First-principles data

Within r2SCAN on HSE06 geometries, a Hf atom occupying an Al lattice site in wurtzite aluminum nitride (No. 186) (charge 0, spin 1/2, about Cs symmetry, nucleus: Al with 4 N at 1.87 to 1.90 Å, 5.33 Å from the atom with the most spin, mean of 2 alike) (remark: the isotropic part lacks core polarization) is found to have an isotropic ²⁷Al hyperfine coupling a of 26.7 MHz and an axial ²⁷Al hyperfine coupling b (A∥ = a + 2b) of 1.24 MHz.